r2SCAN+rVV10 predicts that FeTa2Se6 (space group Cmcm) has a density of 7.79 g/cm³, an energy above competing phases of 21 meV/atom and a cohesive energy of 4.92 eV/atom.
DFT-r2SCAN gives HfGa2 (space group I4_1/amd) a density of 10.24 g/cm³, an energy above competing phases of -6 meV/atom, a cohesive energy of 4.51 eV/atom and a states at Fermi level of 0.29 per eV per atom.